First-principles data

HSE06 hybrid DFT predicts that a neutral Sc-on-Mo antisite in Sc2MoO6 (P42/mnm) (36-atom cell, from the pure elements) (remark: doubtful: it includes the strain energy of another functional's geometry) has a defect formation enthalpy ΔH_f of 3.58 eV.